DFT results

Task: estimate the optB88-vdW result for LiBa2Sr2Bi3O12 [Fmmm] (remark: doubtful: it includes the strain energy of another functional's geometry).
Answer: energy relative to the composition-weighted average of LiBa4Bi3O12 and LiSr4Bi3O12 in their Im-3m forms 1.506 meV/atom